Calculated properties

## ordered Ta₀.₅Nb₀.₅C (P3̄m1), chlorine on the carbon site (Cl_C) (next to 4 Nb and 1 Ta), sublattice concentration 1/16
optB88-vdW results
remark: doubtful: it includes the strain energy of another functional's geometry
energy of substitution: 2.46 eV